First-principles data

W₂Mo₂SSe₇ (space group P3m1, trigonal), neutral Se-on-W antisite defect (next to 6 Se), 36-site supercell, all Δμ = 0 relative to the elemental phases
functional: r2SCAN+D3(BJ)
ΔEf: 5.1 eV

ordered Si₀.₅Ge₀.₃₇₅Sn₀.₁₂₅ (space group P3m1, trigonal), neutral Ge vacancy defect (site 2 of 3), 32-site supercell, all Δμ = 0 relative to the elemental phases
functional: r2SCAN meta-GGA
ΔEf: 2.7 eV